{"formula": "reaction Cu(hfac)(vtms)* → Cu(vtms)* + hfac* on Cu(111)", "case": "hfac: hexafluoroacetylacetonate, vtms: vinyltrimethylsilane, SiC5H12", "xc": "rev-vdW-DF2", "length of the breaking Cu-O bond in the transition state [angstrom]": 2.42, "magnitude of the TS imaginary frequency with the slab atoms held fixed [cm⁻¹]": 20, "q_Bader(ads) at the TS [e]": -0.51, "ΔE_ZPE‡ for the forward reaction [eV]": -0.02}
{"formula": "reaction Cu(acac)2* + H* → Cu(acac)* + Hacac* on Al-terminated θ-CuAl2(001)", "case": "Hacac: acetylacetone (enol), acac: acetylacetonate", "xc": "rev-vdW-DF2", "remark": "the barrier may be far too high, as the path may not begin at the reactant's lowest pose", "length of the breaking Cu-O bond in the transition state [angstrom]": 2.54, "O–H distance in the transition state, forming bond [angstrom]": 1.21, "magnitude of the TS imaginary frequency with the slab atoms held fixed [cm⁻¹]": 1325, "q_Bader(ads) at the TS [e]": -3.01, "ΔE_ZPE‡ for the forward reaction [eV]": -0.07}